## CsCl-type SnTe
HSE06 results
theoretical Eg: 0.00 eV
observed: SnTe (NaCl type, Fm-3m): band gap = 0.18 eV (300 K)

## TlZr2AsSe2 in R-3m, rhombohedral
r²SCAN+rVV10 results
formation enthalpy: -1.26 eV atom⁻¹

## Mn3In3HfSbO12 in R3, rhombohedral
r²SCAN+U results
net magnetization: 0.00 μ_B/atom

## MgGeN2 in I-42d
r²SCAN results
volume: 11.8 Å3/atom

## SmPt2Ge in Pnma, orthorhombic, (211) surface plane
LDA results
surface formation energy: 1.42 J m-2

## La2WO6 in P212121
HSE06 results
theoretical Eg: 4.92 eV

## SrTi4Zn in P-3m1, (0001) surface
r²SCAN+rVV10 results
surface formation energy: 0.39 J m-2

## Sr32Ge7RuN32 in C2
r²SCANh results
theoretical Eg^SOC: 0.61 eV
theoretical density: 4.92 g cm⁻³
energy relative to competing phases: 42 meV atom⁻¹

## ZnGa3ON3 in P1, triclinic
a fit to the RPA's screening (on r²SCAN's bands) results
range-separation parameter μ: 1.40 Å⁻¹

## LaBS3 in Pna2_1, orthorhombic
r²SCAN results
formation enthalpy: -1.56 eV atom⁻¹

## TiAlSi in Cmcm, orthorhombic
r²SCAN results
net magnetization: 0.00 μ_B/atom

## CdNiSi2O6 in C2/c, (11-1) surface
r²SCAN+U results
remark: perhaps lowered by a distortion
surface formation energy: 1.10 J m-2

## Li2TiTaAl4 in P4/mmm
r²SCAN results
formation enthalpy: -0.26 eV atom⁻¹

## Ba3GeO in Pnma
GGA-PBEsol results
theoretical density: 5.58 g cm⁻³
energy relative to competing phases: -30 meV atom⁻¹

## Cd2GeTe4 in I-4, (100) surface
r²SCAN+rVV10 results
surface formation energy: 0.44 J m-2

## rock-salt ZnS in Fm-3m
HSE06 results
theoretical direct band gap: 3.45 eV
observed: ZnS (sphalerite, F-43m): band gap = 3.8 eV (p-type)

## Ti11Mo5N15 in I4mm
r²SCAN results
formation enthalpy: -1.49 eV atom⁻¹

## Hg3Zn3Se4S2 in I-42d, (106) surface
r²SCAN+rVV10 results
surface formation energy: 0.44 J m-2

## Cu7Sn6Bi2 in P-3m1
r²SCAN results
volume: 20.1 Å3/atom

## Ba2CoNbO6 in I4/mmm
r²SCAN results
remark: the magnetic order is undecided
maximum atomic magnetic moment μ_max: 2.91 μ_B
saturation magnetic polarisation Js: 0.35 T
energy advantage of parallel spin alignment over the best alternative arrangement: -2 meV per magnetic atom

## BeSiB2As4 in I-4, tetragonal
HSE06 results
theoretical Eg: 1.43 eV

## PdO2 in C2/m, monoclinic
r²SCAN results
formation enthalpy: -0.43 eV atom⁻¹

## (H3O)8CuSn4Cl23·32H2O in P1, triclinic
r²SCAN+rVV10 results
theoretical density: 2.03 g cm⁻³
energy relative to competing phases: 14 meV atom⁻¹
cohesive energy of the solid: 3.43 eV atom⁻¹

## Rh2Th2O7 in Fd-3m, cubic, ion: Cu, by: interstitial, directions: 1
a search for hops corrected in HSE06 (with a learned potential, which alone relaxed some or all structures) results
copper interstitial migration energy along the most favorable pathway (HSE06): 1.35 eV

## LiMg4CoF12 in P21212
r²SCAN results
formation enthalpy: -3.38 eV atom⁻¹

## TaB in I4_1/amd, tetragonal
r²SCAN results
theoretical density: 14.18 g cm⁻³
energy relative to competing phases: 22 meV atom⁻¹
cohesive energy of the solid: 7.94 eV atom⁻¹
electronic DOS g(EF): 0.22 per eV per atom
observed: TaB (Cmcm): density = 14.204 g/cm³ (X-ray density)

## cubic Lu2Ge2O7
r²SCAN results
formation enthalpy: -2.82 eV atom⁻¹

## Sr3Zn2As2S2 in R-3m, rhombohedral
G0W0 with spin-orbit coupling results
theoretical Eg: 1.54 eV

## BiRhS in P2_13, cubic, (110) surface plane
r²SCAN results
surface formation energy: 1.05 J m-2

## HfNbN2 in R-3m
GGA-PBEsol results
shear modulus of elasticity: 185 GPa
modulus of elasticity in tension: 464 GPa

## Ti4CuGa7Al4 in Immm, orthorhombic, (111) surface plane
RPBE results
RPBE adsorption energy of H: -0.36 eV

## IrCu in P-3m1, trigonal
r²SCAN results
theoretical density: 16.20 g cm⁻³
energy relative to competing phases: 41 meV atom⁻¹
cohesive energy of the solid: 5.45 eV atom⁻¹
electronic DOS g(EF): 0.58 per eV per atom